Calculated properties

Crystal & Case & Method & Remark & C_Q (e²qQ/h) of ¹¹⁵In [MHz] & Asymmetry η$_{Q}$ of the quadrupole coupling tensor \\
\hline
low-density a-InGaZnO$_{4}$ model with ρ = 5.24 g·cm⁻³ & In atom (bonded to 5 O at 2.04 to 2.26 Å), defect-free, melt-quenched sample 5 & r²SCAN & such values missed their lab check, which had only other elements; a learned potential made the glass & 269 & 0.70 \\